First-principles data

| Compound | Space group | Functional | Electrons per atom (filled shells, Se 4p) | Band centre from the Fermi level (filled shells, Se 4p) [eV] |
|---|---|---|---|---|
| Sc₆SnSe₄ | Cmcm | r2SCAN meta-GGA | 4.7 | -5.02 |